Computed values

ωB97M-V//r2SCAN+rVV10 run on a-Si3N4 slab terminated by NH2 (4.3 nm⁻²) and NH (4.3 nm⁻²), H2O adsorbed on a full inhibitor layer of butyltrihydroxysilane (bound by Si(nBu)(OH)3 + NH2* → SiC4H11O3* + NH3; 3.4 per nm²), A = 1.16 nm² per cell (remark: r2SCAN+rVV10 missed its lab check on layers' densities and losses; one patch of a glass that a learned potential made; the slab has a lower form) finished: molecular ΔE_ads (negative for binding) = -0.46 eV